First-principles data

[r2SCAN] InAl₂AsBi₂ (P3m1), same cell size and shape as InAl₂AsSb₂: mean distance to the nearest neighbour = 2.627 Å, mean distance from the Bi site to its 4 nearest neighbours = 2.714 Å
[r2SCAN] MoAlO4 (Cmmm), on the lattice of MoInO4: mean distance to the nearest neighbour = 2.030 Å, mean distance from the Al site to its 6 nearest neighbours = 2.082 Å
[r2SCAN] IrPtAl₂ (Cmme), same cell size and shape as IrCuAl₂: mean distance to the nearest neighbour = 2.532 Å, mean distance from the Pt site to its 12 nearest neighbours = 2.691 Å
[r2SCAN] ZrCoGe2Si2 (R3m), on the lattice of TiCoGe2Si2: mean distance to the nearest neighbour = 2.334 Å, mean distance from the Zr site to its 8 nearest neighbours = 2.757 Å
[r2SCAN] AgYScAl (F4̄3m), same cell size and shape as MgYScAl: mean distance to the nearest neighbour = 3.096 Å, mean distance from the Ag site to its 8 nearest neighbours = 3.096 Å
[r2SCAN] SbAsN₆ (R3), ε = +1.5% along [112̄0], all other strain components zero: mean distance to the nearest neighbour = 1.579 Å, shortest distance from Sb to its first shell of neighbours = 2.167 Å, longest distance from Sb to its first shell of neighbours = 2.178 Å
[HSE06] Y₄InGaN₆ (P2/m), same cell size and shape as Sc₄InGaN₆: mean distance to the nearest neighbour = 2.204 Å, mean distance from the Y site to its 6 nearest neighbours = 2.273 Å
[r2SCAN] NaBiS₂ (R3̄m), same cell size and shape as NaBiSe₂: mean distance to the nearest neighbour = 2.949 Å, mean distance from the S site to its 6 nearest neighbours = 3.001 Å
[r2SCAN] Cr3Si-type Mo₃Si, same cell size and shape as Ti₃Si: mean distance to the nearest neighbour = 2.566 Å, mean distance from the Mo site to its 14 nearest neighbours = 2.897 Å
[r2SCAN] Ga₃BN₂P₂ (P4̄m2), same cell size and shape as Al₃BN₂P₂: mean distance to the nearest neighbour = 1.965 Å, mean distance from the Ga site to its first shell of neighbours = 1.960 Å
[r2SCAN] ZnCdGa₄O₈ (C2/m), shear strain of +2.4% between the [001] and [010] directions: mean distance to the nearest neighbour = 1.928 Å, shortest distance from Zn to its first shell of neighbours = 2.055 Å, longest distance from Zn to its first shell of neighbours = 2.160 Å
[PBEsol] BaPt₃P (P4mm), same cell size and shape as SrPt₃P: mean distance to the nearest neighbour = 2.455 Å, mean distance from the Ba site to its 16 nearest neighbours = 3.250 Å